According to r²SCAN, Sc3CrMn8 (P1) has a C44 of 48.4 GPa, a C55 of 56.4 GPa, a C66 of 52.2 GPa, a C14 of 2.8 GPa, a C15 of 4.7 GPa and a C16 of 1.3 GPa.